Computed values

Fe5Al (space group No. 12), Mn_Fe (next to 8 Fe), 1 of 20 replaced
functional: DFT (r2SCAN)
substitution energy E_sub: 0.43 eV

Y2IrGa3 (space group No. 194), Ge_Ga, 1 of 18 replaced
functional: DFT-PBEsol
substitution energy E_sub: 0.34 eV

IrIn6 (space group P4/mmm), Ni substituting for Ir, 1 in 4
functional: hybrid DFT (HSE06)
substitution energy E_sub: 0.41 eV

Sr2Au5Al5 (space group No. 47), In_Al (next to 3 Al and 5 Au), 1 of 10 replaced
functional: TPSS
remark: doubtful: it includes the strain energy of another functional's geometry
substitution energy E_sub: 0.39 eV

Nb3ReSe8, Ta_Nb (site 3 of 3) in a sheet, 1 of 9 replaced
functional: DFT-PBEsol
substitution energy E_sub: 0.09 eV

AgBSe2 (space group No. 1), Sb_Se (site 2 of 4), 1 of 16 replaced
functional: BEEF-vdW
remark: doubtful: it includes the strain energy of another functional's geometry
substitution energy E_sub: 2.28 eV

In3Al3P5Sb (space group No. 6), Pb_In (next to 4 P), 1 of 6 replaced
functional: hybrid DFT (HSE06)
remark: doubtful: it includes the strain energy of another functional's geometry
substitution energy E_sub: 1.75 eV

ZnIn2SSe3 (space group No. 1), I_Se (site 2 of 3), 1 of 15 replaced
functional: PET-OMat-S (machine-learned potential)
substitution energy E_sub: 0.37 eV

Sr2TiAlO6 (space group Fm-3m), La substituting for Sr, 1 in 8
functional: BLYP
remark: doubtful: it includes the strain energy of another functional's geometry
substitution energy E_sub: -2.93 eV

Pd2CuAl4 (space group No. 123), Ga_Al, 1 of 16 replaced
functional: BEEF-vdW
remark: doubtful: it includes the strain energy of another functional's geometry
substitution energy E_sub: 0.42 eV

ordered In0.875Ga0.125P (space group No. 8), As_P (site 5 of 8), 1 of 16 replaced
functional: DFT (r2SCAN)
substitution energy E_sub: 0.00 eV

Sn2AsTe (space group No. 164), Se_Te (site 2 of 2), 1 of 9 replaced
functional: r²SCAN+SOC
remark: doubtful: it includes the strain energy of another functional's geometry
substitution energy E_sub: -0.30 eV